Calculated properties

| Crystal | Symmetry | Functional | Result |
|---|---|---|---|
| orthorhombic CeZn₂ | Imma, no. 74 | r²SCAN | partial DOS of Ce 5d states at EF per eV and Ce atom 1.32; partial DOS of Ce 4f states at EF per eV and Ce atom 0.99; partial DOS of Zn 3d states at EF per eV and Zn atom 0.013 |
| rhombohedral YCmO₄ | R3̄m, no. 166 | r²SCAN | density of states at the Fermi level 0.67 per eV per atom |
| SrRhGe3 | I4mm | r²SCAN | bulk modulus B 90 GPa |
| rhombohedral Ni₃Pt₄ | R3, no. 146 | r2SCAN with spin–orbit coupling | magnetocrystalline anisotropy energy per unit volume 3.48 MJ/m³; magneto-crystalline anisotropy energy E_MCA 0.69 meV per magnetic atom; anisotropy field Ba 17 T; magnetic hardness parameter κ 4.10; theoretical maximum energy product 52 kJ/m³; spin part of the magnetisation 0.51 T |
| tetragonal LaUO₂I₂ | P4mm, no. 99 | r2SCAN+rVV10 | mn* parallel to the (001) plane 0.73 m_e; electron effective mass along c 23 m_e |
| cubic Ni₂InO₄ | Fd3̄m, no. 227 | r2SCAN+U | magnetic moment per atom 0.43 Bohr magnetons per atom |
| tetragonal CoMnAlO₄ | P4₁22, no. 91 | r2SCAN+U | minimum Al–O interatomic distance 1.91 Å; minimum Co–O interatomic distance 1.94 Å; minimum Mn–O interatomic distance 2.00 Å |
| Sr4GeTe5 | I4 | r2SCAN+rVV10 | elastic constant C16 -12.4 GPa |